Simulation summary

Mg$_{7}$Mn$_{4}$AlH$_{24}$ (P-42m), double counting: fixed, bands: r2scan, kelvin: 600; r²SCAN+DMFT at 600 K with a fixed double counting, paramagnetic; DMFT gap in the paramagnetic phase 0.0 eV; maximum persistent local magnetic moment along one axis in the paramagnetic state (DMFT) 0.68 μB; maximum instantaneous local moment along a single axis (DMFT) 1.63 μB